GaAs(110), with one OH on each top Ga and one H on each top As, etch step *Ga + *OH + HBr(g) → *Ga-Br + H2O(g) (HBr turning OH into H2O), 1.35 nm² cell
functional: r2SCAN+rVV10
remark: the saddle covers only a later part of the step; the surface is metastable, as it has a lower form
gallium-bromine distance in the transition-state geometry, for the bond that forms: 3.17 angstrom
oxygen-hydrogen distance in the transition-state geometry, for the bond that forms: 0.99 angstrom
Br-H separation at the saddle point (bond broken in the reaction): 2.15 angstrom
O-Ga separation at the saddle point (bond broken in the reaction): 1.99 angstrom
lower bound on the imaginary frequency of the first-order saddle point: 48 1/cm

bare a-InGaZnO$_4$, etch step *GaBr2 + HBr(g) → *GaBr2-Br + H (on 1 Br) (HBr splitting its H-Br bond; once the site has reacted with 2 HBr), at a site with one Ga that starts bonded to O at 1.86, O at 1.96, O at 2.01, O at 2.03 and Br at 2.36 Å, 1.16 nm² cell
functional: r2SCAN+rVV10
remark: one patch of a glass that a learned potential made; the path only exchanges a proton, and ends with the molecule whole; the reference surface relaxed to a lower form; the site starts with other ligands than the equation's
Ga-Br distance at the transition state (a bond that the reaction forms): 3.33 Å
scissile Br–H bond length in the transition structure: 1.52 angstrom